Calculated properties

According to LDA, orthorhombic ZrTiAs2Te2 (No. 44) (remark: doubtful: it includes the strain energy of another functional's geometry) has a formation energy of -0.87 eV/atom. According to HSE06, a vanadium substitutional on Nb in orthorhombic NbAu (No. 67) (site fraction 1/16) has a substitution energy of 0.37 eV. According to r2SCAN, In at a substitutional site in cubic tellurium (No. 221) (site fraction 1/64) (remark: doubtful: the k-mesh, or the interpolation on it, may be too coarse) has a substitution energy of -0.72 eV. According to WC, Ag substituting for Pd in Pd (Fm-3m) (1 in 27) has a density of states within about 0.4 eV of the Fermi level of 1.742 states/eV per atom. At the r2SCAN level, hexagonal Hf2TlC (No. 194) shows a density of states within about 0.2 eV of the Fermi level of 0.246 states/eV per atom. At the HISS level, β-Si3N4 (P63/m) shows a calculated widest gap near the Fermi level of 6.692 eV and a calculated gap between filled and empty levels of 6.692 eV. When Si3N4 (amorphous) is measured, the band gap is 5.0 eV (stoichiometric). According to MACE-MPA-0 (machine-learned potential), orthorhombic LaCoPb2Si (No. 42) has an elastic constant C44 of 21.45 GPa, a Poisson's ratio (Hill average) of 0.362, a longitudinal speed of sound in a polycrystal of 3.379 km/s, a transverse speed of sound in a polycrystal of 1.573 km/s and an elastic Debye temperature of 183.4 K. At the r2SCAN level, the (100) surface of Sr2Pd2Al (Fdd2) (10.2 Å film) shows a surface energy of 0.91 J/m2. At the PBEsol level, monoclinic Zr2Co2Zn (No. 12) (remark: doubtful: it relaxed to a cell whose proportions differ from the given one's by over 8%) shows a density of states within about 0.4 eV of the Fermi level of 0.894 states/eV per atom. At the r²SCAN+SOC level, the (001) face of monoclinic Rb2MoO2S2 (No. 15) (4.2 Å thick film) shows a surface energy of 0.16 J/m2. At the PBEsol level, tetragonal Ti4IrAu (No. 123) shows a volume of 15.8 Å³/atom. At the r2SCAN level, tetragonal Sc5Al3 (No. 123) shows a formation energy of -0.38 eV/atom. According to r²SCAN+rVV10, Ta4MoCr (P4/mmm) has a density of states within about 0.4 eV of the Fermi level of 0.984 states/eV per atom. According to HSE06+D3(BJ), a neutral vacant Al site (next to 4 S) in orthorhombic AlPS2Se2 (No. 16) (24-atom supercell, referenced to the pure elements) (remark: doubtful: it includes the strain energy of another functional's geometry) has a formation energy of 5.46 eV. According to HSE06, the (11-20) face of hexagonal NaBeP (No. 187) (20.1 Å thick film) has a calculated band gap of 1.16 eV. At the PBEsol+SOC level, the (010) face of cupric molybdate-III (4.8 Å thick film) (remark: not the ground state) shows an electron affinity of 6.74 eV.